We ran HSE06 hybrid DFT on monoclinic Ni2Cu(001) (space group #15) (10.1 Å film) (remark: doubtful: the cells may be in different spin or electronic states, so their differences needn't come from the stated change) and found that its work function is 4.33 eV.
When the (100) surface of Ti4NbN4 (space group I4/m) (10.0 Å film) is calculated with r2SCAN meta-GGA, the work function is 2.83 eV.
We ran HSE06 hybrid DFT on a thin (010)-oriented layer of Cu2GeTe3 (copper germanium telluride) (about 13 Å thick) (remark: doubtful: this k-mesh is coarse for a metal) and found that its work function is 4.75 eV.
We ran DFT (PBEsol) on tetragonal MgMnSi(100) (space group #129) (7.6 Å film) and found that its work function is 4.33 eV.
When hexagonal Au5Cu(10-10) (space group #189) (17.0 Å film) is calculated with HSEsol, the work function is 5.01 eV.
When orthorhombic Au3Sb2(010) (space group #55) (16.8 Å film) is calculated with DFT-LDA, the work function is 4.86 eV.
When monoclinic Zr5TiC6(100) (space group #12) (13.8 Å film) is calculated with r2SCAN+SOC, the work function is 3.93 eV.
We ran r2SCAN meta-GGA on orthorhombic Ti2VGe6(001) (space group #21) (20.0 Å film) and found that its work function is 3.95 eV.
When the (10-11) surface of hcp Al (space group P63/mmc) (10.9 Å film) is calculated with rev-vdW-DF2, the work function is 4.26 eV. When Al (phase not stated) is measured, the work function is 4.25 eV (in vacuum).
We ran DFT (PBEsol) on tetragonal CaScAu4(101) (space group #123) (13.3 Å film) and found that its work function is 4.34 eV.
When trigonal LaAg3Sb2(10-10) (space group #164) (16.0 Å film) is calculated with mBEEF (remark: doubtful), the work function is 4.28 eV.
When tetragonal ordered Hf2Sn0.5Ge0.5(101) (space group #124) (8.4 Å film) is calculated with DFT-LDA, the work function is 3.61 eV.
When tetragonal BaMgIn3(100) (space group #119) (9.5 Å film) is calculated with DFT (PBEsol), the work function is 3.57 eV.
When the (100) surface of Zr2Mo3Ge4 (space group P21/c) (12.8 Å film) is calculated with HSE06 hybrid DFT, the work function is 4.46 eV.
When the (10-10) surface of FeIrGa (space group P-62m) (10.3 Å film) is calculated with DFT (PBEsol), the work function is 4.95 eV.
We ran HSE06 hybrid DFT on hexagonal ScAgGa(11-20) (space group #194) (6.7 Å film) and found that its work function is 4.41 eV.